Calculated properties

| crystal | space group | system | theory | remark | result |
|---|---|---|---|---|---|
| amorphous In-Zn-O with In:Zn = 2:1 | - | O atom (bonded to 3 In and 1 Zn at 1.96 to 2.42 Å), defect-free, quenched sample 8 | r²SCAN with semicore states | such values missed their lab check; a learned potential made the glass; the sign means little, as η is near 1 | NQCC C_Q for ¹⁷O -2.52 MHz |
| sublimation 1/2 Ag2(thd)2(PEt3)2(s) → AgC17H34O2P(g) | - | molecular crystal, space group P-1, 2 formula units per primitive cell | rev-vdW-DF2 | this method missed its lab check on differences between like compounds | ΔZPE of sublimation -2.2 kJ/mol |
| In-Ga-Zn oxide (amorphous, 5:1:3 metal atomic ratio) | - | O atom (bonded to 2 In and 2 Zn; 3.72 Å from the defect) at an O vacancy holding one H (charge +1; as H on metal; the missing O was bonded to 2 In and 2 Zn; nearest metals Zn at 1.9 Å, Zn at 2.0 Å, In at 2.2 Å, In at 2.4 Å and Ga at 3.3 Å) | LAK on r²SCAN geometries | such values missed their lab check; a learned potential made the glass | NQCC C_Q for ¹⁷O -1.52 MHz |
| gaseous CoOF | - | name: fluorooxocobalt | G0W0@ωB97X-D3(BJ)//ωB97X-D3(BJ) | not checked against measurements | BE of occupied level 13 (levels counted from the highest, degeneracies grouped) 30.1 eV; BE of occupied level 14 (levels counted from the highest, degeneracies grouped) 35.2 eV |
| gaseous CFBr3 | - | name: tribromofluoromethane | G0W0@ωB97X-D3(BJ)//ωB97X-D3(BJ) | - | BE of occupied level 1 (levels counted from the highest, degeneracies grouped) 10.6 eV; BE of occupied level 2 (levels counted from the highest, degeneracies grouped) 11.0 eV; BE of occupied level 3 (levels counted from the highest, degeneracies grouped) 11.8 eV; BE of occupied level 4 (levels counted from the highest, degeneracies grouped) 12.2 eV; BE of occupied level 5 (levels counted from the highest, degeneracies grouped) 14.0 eV; BE of occupied level 6 (levels counted from the highest, degeneracies grouped) 17.8 eV |
| a regular Si-O bond near the interface of monoclinic HfO2(001) on amorphous SiO2 | - | 0.6 Å into the amorphous SiO2 from interface 1, total charge 0, reaction: Si-O + HCl → Si-Cl + H-O | HISS | one path at one site in one model; the bonds that change differ from those named; an end point may not be fully relaxed; not checked against measurements | initial-state energy on the reaction path, measured from the bare neutral site and isolated HCl 0.09 eV; ETS − E(site⁰) − E(HCl, gas) 2.39 eV; formation energy of the final state from the neutral site and gas-phase HCl 1.55 eV |
| clean (1̄11)-oriented monoclinic HfO₂ surface | - | N atom (in C4H13N2Si; bonded to 2 C and Si, and to Hf of the surface; one of 2 alike) of the adsorbed product of the step SiH(NMe2)3 → SiH(NMe2)2* + NMe2*, coverage 0.76 per nm² | r²SCAN+rVV10 | the product may have lower forms | d_N-C 1.49 Å; d_N-Si 1.80 Å; nitrogen–hafnium bond distance to the surface 2.49 Å; vertical distance above the highest heavy atom of the adsorbate-free surface 1.3 Å |
| near-interface H interstitial in the o-Hf₀.₅Zr₀.₅O₂(100)/a-SiO₂ stack | - | 1.8 Å into the amorphous SiO2 from interface 1, bonded to 1 O at charge +1, bonded to 1 Si at charge -1, Fermi level at the VBM of orthorhombic Hf0.5Zr0.5O2, against H2 molecules | HSE | one site in one model; the H stays a proton, with its electrons on the stack's own atoms; not checked against measurements | ΔHf (q = 0) 1.67 eV |
| β-silicon nitride | - | substitutional Zn on the Si site (Zn_Si), neutral, 2 unpaired electrons, 1e20 defects/cm³ | HSE06 (partly with r²SCAN force constants) + T-matrix and Boltzmann transport | the same calculation in r2SCAN missed its lab check; leaves out scattering by the defect's spin or reorientation; this method makes the pure crystal's conductivity far too high; the force constants are rough | average inverse relaxation time for phonon-defect scattering at 2 THz (mass term only) 0.25 ns⁻¹; average inverse relaxation time for phonon-defect scattering at 3 THz (mass term only) 2.0 ns⁻¹; average inverse relaxation time for phonon-defect scattering at 4 THz (mass term only) 5.9 ns⁻¹; average inverse relaxation time for phonon-defect scattering at 6 THz (mass term only) 58 ns⁻¹; average inverse relaxation time for phonon-defect scattering at 8 THz (mass term only) 64 ns⁻¹; average inverse relaxation time for phonon-defect scattering at 12 THz (mass term only) 44 ns⁻¹ |
| 4H-SiC | P63mc | Ge on Si's site next to vanadium (V, which isn't a vacancy) on Si's site, 4H polytype, charge +1, on the Si site with 4 C at 1.89 to 1.90 Å and the Si site with 4 C at 1.88 to 1.89 Å, atom: Ge with 4 C at 1.95 to 1.99 Å, part of the defect | r²SCAN ΔSCF | such values missed their lab check | Ge 2p binding energy minus that of germanium substituting for silicon in charge state 0 0.46 eV; Ge 2p initial-state CLS vs. Ge_Si (q = 0) 0.51 eV; final-state contribution to the Ge 2p core-level shift relative to Ge on the Si site in charge state 0 -0.05 eV |
| amorphous Ga-Zn-O with Ga:Zn = 2:1 | - | nearest metal to an H on metal at an O vacancy holding one H (charge -1; with two electrons trapped on metals) | HSE06 ΔSCF on r²SCAN geometries | not checked against measurements; a learned potential made the glass; some sites may ionize in a larger cell; some sites include a lasting rearrangement of the glass | 1σ spread of the Ga 2p core-level binding-energy shift over 20 sites where that atom is Ga 0.39 eV |
| tetragonal zirconium trialuminide | I4/mmm | unsupported Ø 1.36 nm nanowire with [110] axial orientation, made, D023 structure, 48 atoms per repeat, as Al36Zr12, 300 K, current along the wire | r²SCAN | not checked against measurements; magnetic here, unlike the bulk, perhaps spuriously; functionals differ widely on its moments; its moments gain little, and may vanish with more k-points | ballistic Landauer conductance at μ − EF = -0.2 eV 5.06 G₀; ballistic Landauer conductance at μ − EF = -0.1 eV 4.23 G₀; ballistic Landauer conductance at μ − EF = +0.1 eV 5.59 G₀; ballistic Landauer conductance at μ − EF = +0.2 eV 5.05 G₀ |
| In-Ga-Zn oxide (amorphous, 10:1:1 metal atomic ratio) | - | Ga atom (with a share of the trapped electrons; neighbours O at 1.85, 1.87 and 1.96 Å; nearest metal In at 2.70 Å; 1.87 Å from the defect) at an O vacancy holding one H (charge -1; as H on metal; the missing O was bonded to 3 In and 1 Ga; nearest metals In at 1.8 Å, Ga at 1.9 Å, In at 2.4 Å, In at 2.8 Å and In at 3.4 Å) | HSE06 on r²SCAN geometries | such values missed their lab check; a learned potential made the glass; it may ionize in a larger cell; metals trap two of the electrons, and in HSE06 such forms are almost never as stable as charge +1; the sign means little, as η is near 1 | ⁷¹Ga NMR quadrupolar coupling parameter C_Q 17.3 MHz; quadrupole asymmetry parameter η 0.84 |
| orthorhombic nickel monosilicide | Pnma | interstitial Os atom (Osᵢ) | r²SCAN | not checked against measurements; it pushes an atom of Ni off its site | solution energy of Os relative to bulk Os 1.08 eV |
| the aqueous oxidation of the Si-Si bond of Si(OH)F-Si on an edge of a ten-atom cage cut from silicon and capped with H, as on a (100) face (a cluster model of silicon) by peracetic acid with HF | - | 3 further explicit waters, etchant at 1 mol/L, its parts already together, multistep oxidation | ωB97M-V/SMD//B3LYP-D4 | this method missed its lab check; the change with temperature is unreliable | ΔG‡(80 °C, largest rise from reactants or any earlier minimum) 71.8 kJ/mol; log10 k (Eyring, per bond, k in s⁻¹, 80 °C, 1 M preassociated etchant) 2.3 |
| pristine AlN(101̄0) | - | surface Al atom (bonded to 3 N, and to I of the adsorbate; level with the adsorbate-free surface's top heavy atom) beside intact adsorbed SiH2I2, coverage 1.08 per nm² | PBEsol ΔSCF on r²SCAN+rVV10 geometries | its lab check passed, but had no case like this; at best metastable, as a reacted form is lower | Al 2p3/2 BE shift from the substrate signal 0.40 eV |
| Sc-doped monoclinic ZrO₂ (P21/c) with Sc on 12.5% of cation sites and charge-compensating vacancies on 3.12% of O sites | - | clamped to the polar phase's (001) plane at +2% biaxial strain, in its own lowest orientation, one quasi-random Zr28Sc4O62 cell | r²SCAN | not checked against measurements | mean static k value at fixed strain 19.4; clamped out-of-plane static permittivity, with the long and twofold axes both in the film plane 21.2; average ion-clamped dielectric constant ε∞ 4.73; lowest principal static dielectric constant at constant strain 16.8; intermediate principal low-frequency dielectric constant at constant strain, ionic plus electronic 20.1; largest principal low-frequency dielectric constant, clamped (fixed strain) 21.3 |
| sapphire (alumina) | - | substitutional Ta on the Al site (Ta_Al), charge +2 | PBEsol (partly with r²SCAN force constants) + T-matrix | not checked against measurements; the defect's scattering is probably a little low; a charged defect's resonance can depend on the cell's size | lowest resonance frequency of phonon scattering from scattering phase shifts, sharp and broad resonances alike 3.4 THz |
| aluminum (110) (clean starting surface, added fluorine coverage 6.7 nm⁻²) | - | recoil ejection of AlF from the surface, kick along the outward normal to the group AlF as a whole with ligands that it shared with its neighbours, which has 7 Al-Al and 1 F-Al bonds to the surface and whose Al lies 3.85 Å below the highest atom, 0.90 nm² cell at 0 K, one trajectory after a recoil of 4.446 eV | r²SCAN molecular dynamics | - | potential energy change at 226.79 fs 3.75 eV; potential energy change at 295.44 fs 3.60 eV; potential energy change at 383.71 fs 3.70 eV; potential energy change at 485.05 fs 3.68 eV; potential energy change at 576.58 fs 3.67 eV |
| Mn replacing Al at the coincidence heterointerface of Al₃Sc(111) and the Ti-terminated (111) face of TiN | - | substituting for Al 3.6 Å from the interface plane, one solute atom per 0.87 nm², matched at 1:4 surface cells, rotated by 0°, TiN strained by -3.4% and -3.4% | r²SCAN | not checked against measurements; an idealized interface, with no sites tried inside the TiN | E_seg relative to a substitutional site in bulk Al₃Sc (negative if bound) 0.10 eV |
| the gas-phase protolysis SiH2Cl2 + CH3CH2OH → SiHCl2OCH2CH3 + H2 | - | - | ωB97X-D3(BJ) | - | reaction entropy change ΔS at 298 K and a pressure of 1 bar -45.9 J/(mol K); zero-point energy correction to the reaction enthalpy -17.3 kJ/mol |
| the aqueous equilibrium [Au(C2H4NO2)(H2O)] ⇌ [Au(C2H4NO2)(OH)]⁻ + H⁺ | - | ligand, in any protonation state: glycinate | PBE0-D3(BJ)/SMD//B3LYP-D4 with no outer waters and a literature proton hydration energy | the same calculation in ωB97M-V/SMD missed its lab check; the method's mean absolute error on like measurements is 4.1 log units | dissociation constant (pKa, 25 °C) 6.4 |
| SiHBr₃* → SiBr₃* + H* on the Si/Ti-terminated C54-TiSi₂(131) surface (lattice parameters a < b < c) | - | - | RPBE//rev-vdW-DF2 | it probably has a faster way to split | energy barrier for the surface reaction from the adsorbed initial state 0.05 eV; apparent activation energy relative to the gas-phase reactant -0.12 eV |
| bare Mo(110) | - | surface Mo atom (bonded to 10 Mo, and to Ti and Br of the adsorbate; level with the adsorbate-free surface's top heavy atom; one of 4 alike) beside reacted TiBr4 (split into Br2Ti (on Mo) and 2 × Br (on Mo)), coverage 0.89 per nm² | r²SCAN ΔSCF on r²SCAN+rVV10 geometries | its lab check passed, but had no case like this; other products may be lower | Mo 3d5/2 binding energy (referenced to the Fermi level, calibrated to one measured line) 227.65 eV; Mo 3d5/2 BE shift from the substrate signal -0.24 eV; initial-state contribution to the Mo 3d5/2 core-level shift relative to the substrate peak -0.19 eV; Mo 3d5/2 core-level shift from the substrate line (final-state part only) -0.05 eV |
| vacancy on an As site with H incorporated, near the interface of Al₂O₃ on InAs(001) with In termination | - | 2.0 Å into the InAs from interface 1, the upper cation-terminated (001) face of InAs against Al2O3 | HISS | one site in one model; a nearby site is lower; a lower state of another sort isn't counted; includes a wider rearrangement of the stack; the defect moves or rebonds away from this site; its depth differs with its charge; not checked against measurements | binding energy Eb referenced to an isolated H atom, positive for a bound state, with the defect charge unchanged at +1 0.94 eV; hydrogen binding energy referenced to the isolated atom in the n-type limit (Fermi energy at the CBM of InAs, positive if favorable) 1.30 eV |
| low-density a-InGaZnO₄ (ρ = 5.53 g/cm³) | - | Zn atom (bonded to 5 O; 3.35 Å from the defect) at an O vacancy with one H 2.2 Å away (charge -1; as H on metal; the missing O was bonded to 2 In and 1 Ga; the metals nearest to the vacant site are In at 1.4 Å, In at 1.9 Å, Ga at 2.9 Å, Zn at 3.0 Å and Ga at 3.1 Å) | LAK on r²SCAN geometries | such values missed their lab check; a learned potential made the glass; it may ionize in a larger cell; metals trap two of the electrons, and in HSE06 such forms are almost never as stable as charge +1 | ⁶⁷Zn quadrupole coupling constant (C_Q) -15.2 MHz |
| In-Ga-Zn oxide (amorphous, 3:2:1 metal atomic ratio) | - | Zn atom (bonded to 5 O; to 4 O without the defect; 2.27 Å from the defect) at interstitial H (charge +1; as a hydroxyl; nearest metals Zn at 2.3 Å, Ga at 2.4 Å, In at 2.6 Å, Ga at 3.0 Å and In at 3.0 Å) | LAK on r²SCAN geometries | such values missed their lab check; a learned potential made the glass | ⁶⁷Zn quadrupole coupling constant (C_Q) -11.9 MHz |
| alpha-quartz SiO2 | P3221 | B on Si's site next to interstitial Li, charge +1, spin 1/2, about C1 symmetry, nucleus: B with 3 O at 1.35 to 1.41 Å, part of the defect, 2.49 Å from the atom with the most spin | r²SCAN on HSE06 geometries | in a test radical the isotropic part was over 25% off the all-electron value | ¹¹B Fermi contact term A_iso -0.57 MHz; A_dip(¹¹B) (A∥ = A_iso + 2A_dip) 1.14 MHz |
| Si(SiH₃)₂(OH)-H + H2O (aqueous Si–H cleavage, NH₃-assisted, Si cluster model) | - | 3 further explicit waters, etchant at 1 mol/L, associative path | PBE0-D3(BJ)/SMD//B3LYP-D4 | this method missed its lab check; in ωB97M-V/SMD it lies below a neighboring minimum, so is no barrier from that side | free energy of the third activated complex (H transfer) relative to the sum of the individual reactant free energies at 25 °C 50.3 kJ/mol |
| gaseous AlCl3(PH3) | - | name: trichloro(phosphine)aluminium | binary-encounter-Bethe (BEB) theory on G0W0 levels//ωB97X-D3(BJ) | not checked against measurements | electron-impact total ionization cross section (TICS) at 100 eV 16.7 Å²; electron-impact total ionization cross section (TICS) at 200 eV 12.6 Å²; electron-impact total ionization cross section (TICS) at 500 eV 7.09 Å²; electron-impact total ionization cross section (TICS) at 1000 eV 4.22 Å² |
| ferroelectric o-phase (Pca21) Hf₀.₅Zr₀.₅O₂ (001) layer between two grounded Mo (110) contacts | - | 8 cation planes thick, ordered alloy, bcc Mo strained to fit the film, abrupt single-domain model, polarization counted from cubic fluorite, with Zr in place of all the outermost cations at its top interface | r²SCAN+rVV10 | not checked against measurements | difference in average electron barrier height of the two interfaces (polarization up minus down) 0.26 eV; energy difference between the two polarisation directions (upward minus downward) -0.05 J/m2; top-electrode voltage at which both polarization states are equally stable (to first order) 0.04 V |
| OH⁻-driven Si-O bond-breaking step of Si(CH₃)₂-O within the low-k organosilicate model ring Si(CH₃)₂O(SiH₂O)₃, in water | - | 3 further explicit waters, etchant at 1 mol/L, associative path | ωB97M-V/SMD//B3LYP-D4 | this method missed its lab check | ΔG‡(25 °C, largest rise from reactants or any earlier minimum) 67.1 kJ/mol; decadic logarithm of the Eyring–Polanyi rate per bond in s⁻¹ at 25 °C with etchant at 1 mol dm⁻³ 1.0; Eyring log(k2/M⁻¹ s⁻¹) per bond at 25 °C and infinite dilution 1.0 |